Simulation summary

When a parallel bilayer of WS2 in AbA BcB stacking (sites lettered from the bottom, anions in capitals, in an applied vertical field D/ε0, positive upward, atoms held fixed) is calculated with rev-vdW-DF2 (remark: not checked against measurements), the out-of-plane electronic polarizability per area over ε0 (slope of the potential step against the field) is 10.38 Å.
When a 4-layer stack of MoSe2 in AbA BcB CaC AbA stacking (sites lettered from the bottom, anions in capitals, in an applied vertical field D/ε0, positive upward, atoms held fixed) is calculated with HSE06 on r2SCAN+rVV10 geometries (remark: not checked against measurements), the out-of-plane electronic polarizability per area over ε0 (slope of the potential step against the field) is 22.15 Å.